TiTaCu (P4/nmm), neutral carbon at an interstitial site (C_i), 24-atom supercell
functional: HSE06
average DOS within approximately ±0.4 eV of the Fermi level: 0.633 states/eV per atom

PdZn3 (C2/m), neutral nitrogen at an interstitial site (N_i), 32-atom supercell, Pd-rich conditions
functional: r2SCAN
remark: doubtful
defect formation enthalpy ΔHf: 1.76 eV

Ag2HgGeS3Se (Cm), (010) face, 4.0 Å slab
functional: rMS-RPBEl
conduction band minimum below the vacuum level: 3.76 eV

Mg5Rh6Cu (Immm), (001) face, 6.5 Å slab
functional: PBEsol
calculated band gap Eg: 0.00 eV

Zr6C3N2 (C2/m), (110) face, 4.7 Å slab
functional: r2SCAN
mean nearest-neighbour distance: 2.151 angstrom
distance between the top and bottom atomic planes of the slab: 3.621 angstrom
shortest interatomic contact: 2.122 angstrom

Rb2KPdF6 (I4/m), neutral rubidium vacancy (V_Rb), 30-atom supercell
functional: optB88-vdW
average DOS within approximately ±0.4 eV of the Fermi level: 0.374 states/eV per atom

LiAl5O8 (P4_332), neutral aluminum antisite on the lithium site (Al_Li), 56-atom host supercell, chemical potentials taken from the elemental phases
functional: PBEsol
defect formation enthalpy ΔHf: 5.69 eV

FeCoNi3 (Cmcm)
functional: HISS
average DOS within approximately ±0.2 eV of the Fermi level: 0.316 states/eV per atom
spin polarization near EF: -34.93 %
largest local spin magnetic moment μ_spin: 3.424 μB

Pb4Sn4Se2TeS5 (Immm)
functional: CAM-B3LYP
remark: doubtful: the cell and its end members may not have kept one structure
enthalpy of mixing ΔH_mix from the Cmmm end members Pb2Sn2SeTe3 and Pb2Sn2SeS3: 27.09 meV atom⁻¹

RbCoBiCl6 (P312)
functional: SevenNet-0 (machine-learned potential)
average volume per atom: 32.1 Å3/atom

TiCuAl4 (I4/mmm), zirconium-for-titanium substitution (Zr_Ti), 1/4 substitution
functional: PBEsol
average DOS within approximately ±0.4 eV of the Fermi level: 0.829 states/eV per atom

Pt7Al (Fm-3m), neutral Pt vacancy (next to 2 Al and 10 Pt), 32-atom cell, Al-rich
functional: PBEsol+SOC
defect formation enthalpy ΔHf: 0.87 eV

Ti2CoCu (Fm-3m)
functional: HSE06
average DOS within approximately ±0.2 eV of the Fermi level: 0.600 states/eV per atom
mean Fermi velocity ⟨vF⟩: 2.831 10⁵ m/s

Mg6NiO8 (Fm-3m), neutral Mg vacancy, 30-atom cell
functional: r2SCAN
total spin magnetic moment of the cell: 2 μB
largest local spin magnetic moment μ_spin: 0.291 μB

Pt2NiAl4 (R-3m), (10-10) face, 6.0 Å slab
functional: LDA
remark: doubtful: it includes the strain energy of another functional's geometry
specific surface energy: 1.90 J/m²

SrTlSCl (R3m), neutral Sr vacancy, 28-atom cell
functional: HSE06
calculated widest gap in the density of states around EF: 1.766 eV
calculated ε(lowest unoccupied) − ε(highest occupied): 1.580 eV

SrInP (Pnma), (100) face, 3.7 Å slab
functional: r2SCAN
specific surface energy: 0.60 J/m²

Hf3TiAs4 (P3m1), Nb substituting for Ti, 1 in 4
functional: PBEsol
substitution energy E_sub: 0.99 eV

Ti4Co3Pd (R-3m)
functional: r2SCAN
remark: doubtful
incompressibility: 156 GPa

TiAlTa2C4 (P2/m), neutral Ti-on-Al antisite, 32-atom cell, from the pure elements
functional: PET-OMAD-S (machine-learned potential)
defect formation enthalpy ΔHf: -2.92 eV

Ca2LaNi (P4mm)
functional: OFR2
remark: doubtful: it includes the strain energy of another functional's geometry
enthalpy of formation: -0.06 eV atom⁻¹

Rb3SbF6 (R3), chlorine-for-fluorine substitution (Cl_F) (site 1 of 2), 1/24 substitution
functional: PBEsol
⟨dNN⟩ at the dopant site: 2.949 angstrom
volumetric strain based on volume per atom: 3.664 %

Nb8Pd (Fmmm), (001) face, 13.7 Å slab
functional: HSE06
average DOS within approximately ±0.2 eV of the Fermi level: 0.867 states/eV per atom

Mg3Si2 (P4/mbm), neutral magnesium interstitial (Mg_i), 40-atom supercell, Si-rich conditions
functional: PBEsol
remark: doubtful
defect formation enthalpy ΔHf: 1.61 eV

Pd6Ge2Sb (P-62m), (10-10) face, 18.5 Å slab
functional: r2SCAN+SOC
remark: doubtful: it includes the strain energy of another functional's geometry
specific surface energy: 1.34 J/m²

Nb11Mo (Cmmm), (010) face, 6.9 Å slab
functional: r2SCAN+D3(BJ)-ATM
average DOS within approximately ±0.2 eV of the Fermi level: 1.238 states/eV per atom

Ba2PtGa (R3m), (11-20) face, 9.0 Å slab
functional: r2SCAN
work function: 2.53 eV

Y3Sb2S (P-3m1), Ge substituting for Sb, 1 in 8
functional: LDA
average DOS within approximately ±0.4 eV of the Fermi level: 0.273 states/eV per atom

SrO2, (100)-oriented slab, ≈10 Å thick, O → S substitution at the outermost O sites
functional: HISS
calculated band gap Eg: 3.93 eV

Na2MgSnSe4 (I-4), (100) face, 10.3 Å slab
functional: HSE06
calculated direct band gap: 2.700 eV

V2TiO5 (Cmcm)
functional: HSE06
magnetization M: 0.50 μB per atom

HfRh2Ga (I4/mmm), neutral hafnium vacancy (V_Hf), 32-atom host supercell, chemical potentials taken from the elemental phases
functional: PBEsol
defect formation enthalpy ΔHf: 3.75 eV